DFT-PBEsol run on orthorhombic WZr₃N₆ (Cmc2₁), molybdenum at the tungsten position, 1 in 4 finished: substitutional energy = 0.36 eV
DFT-PBEsol run on cubic La₂O₃, tungsten at the lanthanum position (site 1 of 2), 1 in 16 finished: substitutional energy = 7.04 eV
DFT-r2SCAN run on monoclinic Al₃AsSb₂ (Pm), zinc at the aluminum position (site 4 of 6), 1 in 12 finished: substitutional energy = 0.85 eV
SOGGA11 run on trigonal AlTaTi₂C₂ (P-3m1), nitrogen at the carbon position (next to 3 Ta and 3 Ti), 1 in 16 (remark: doubtful) finished: substitutional energy = -0.71 eV
DFT-PBEsol run on Cs2RbFeF6 (Fm-3m), Co substituting for Fe, 1 in 4 finished: substitutional energy = 1.80 eV
PET-MAD-S 1.6 (machine-learned potential) run on rhombohedral Ag₂PdMg₄ (R-3m), platinum at the silver position, 1 in 8 finished: substitutional energy = -1.65 eV
PET-OMat-S (machine-learned potential) run on cubic Zn₇Ru₉Sb₈ (Fm-3m), magnesium at the zinc position (8-fold site), 1 in 7 finished: substitutional energy = 0.22 eV
MACE-MPA-0 (machine-learned potential) run on monoclinic Al₅Cu₇Zr (Cm), zinc at the aluminum position (next to 5 Al, 8 Cu and 1 Zr), 1 in 10 finished: substitutional energy = 0.45 eV
DFT-r2SCAN run on monoclinic Sn₂Mg₂GeO₈ (C2/m), silicon at the tin position, 1 in 4 finished: substitutional energy = -3.46 eV
AM05 run on In3Sn4 (I4/mmm), Ga substituting for In (next to 8 In and 4 Sn), 1 in 15 (remark: doubtful: it includes the strain energy of another functional's geometry) finished: substitutional energy = 0.10 eV
DFT-HSE06 run on rutile IrO₂, rhenium at the iridium position, 1 in 8 (remark: doubtful: it includes the strain energy of another functional's geometry) finished: substitutional energy = -2.86 eV
DFT-r2SCAN run on NbTi5C6 (P-3m1), W substituting for Ti (site 1 of 3), 1 in 20 finished: substitutional energy = 1.35 eV
DFT-r2SCAN run on trigonal Cu₂Fe₂Zr₃P₄ (P-3m1), tantalum at the zirconium position (next to 6 Cu and 6 P), 1 in 9 finished: substitutional energy = 2.32 eV
DFT-HSE06 run on tetragonal In₅AsSb₄ (I-4), tin at the antimony position, 1 in 12 (remark: doubtful) finished: substitutional energy = 1.19 eV
DFT-r2SCAN run on monoclinic Ga₄In₂PAs₅ (Cm), tin at the indium position (next to 2 As and 2 P), 1 in 6 (remark: doubtful) finished: substitutional energy = 1.41 eV
MACE-MPA-0 (machine-learned potential) run on hcp Co (P6₃/mmc), beryllium at a substitutional site, 1 in 36 finished: substitutional energy = -0.09 eV
DFT-r2SCAN run on ZrNi2Si2 (I4/mmm), Cr substituting for Zr, 1 in 5 finished: substitutional energy = 3.09 eV
DFT-r2SCAN run on AgGaTe2 (I-42d), Mo substituting for Ag, 1 in 8 finished: substitutional energy = 3.11 eV
r2SCAN-L run on cubic Zn₃Zr₃N (Fd-3m), cadmium at the zirconium position, 1 in 12 (remark: doubtful: it includes the strain energy of another functional's geometry) finished: substitutional energy = 2.12 eV
DFT-PBEsol run on cubic Hf₃La₂O₉ (I23), scandium at the hafnium position, 1 in 6 finished: substitutional energy = 2.51 eV
DFT-r2SCAN run on hexagonal ZnTi₃N (P6₃/mmc), arsenic at the nitrogen position, 1 in 6 finished: substitutional energy = 5.34 eV
HSE06+D3(BJ) run on triclinic Pt₃Ta₂S₂Se₈ (P-1), bismuth at the tantalum position, 1 in 4 finished: substitutional energy = 2.68 eV
DFT (LDA) run on delafossite LaCuO2 (R-3m), V substituting for Cu, 1 in 8 (remark: doubtful: it includes the strain energy of another functional's geometry) finished: substitutional energy = 0.42 eV
DFT-HSE06 run on Sn5Ge3Si4 (P3m1), As substituting for Ge (next to 3 Ge and 1 Sn), 1 in 9 (remark: doubtful: it includes the strain energy of another functional's geometry) finished: substitutional energy = 0.40 eV